MoWC2 (P-1, No. 2) by r2SCAN-L -> volume 11.4 Å³ per atom